compound; space group; theory; ΔHf [eV/atom]
MnVBO4; Pnma; r²SCAN+U; -2.4